First-principles data

HfO2/Si(001) interface, O atom (bonded to 2 Hf at 1.90 to 2.03 Å with an angle of 127°; 4.1 Å from the defect's centre; 2.4 Å into the amorphous HfO2 from the interface) at an O vacancy (charge +1; spin moment 1 μB; 3.2 Å into the amorphous HfO2 from the interface) in a stack by PBEsol ΔSCF on HSE06 geometries (remark: atoms' shifts narrowly missed their lab check; one small model of the interface; the mean of any spin-split line; not converged with the cell's size) → defect-induced shift in the O 1s binding energy of the same atom 0.53 eV